{"compound": "H-covered 4H-SiC(000-1)", "system": "neutral O atom on C's site, 0.98 nm² cell", "method": "r²SCAN+rVV10", "remark": "includes a rearrangement of the surface", "Hirshfeld charge of the O atom (in the top atomic layer) [e]": -0.22, "Hirshfeld charge of the O atom (in the third atomic layer) [e]": -0.19, "Hirshfeld charge of the O atom (in the fifth atomic layer) [e]": -0.21}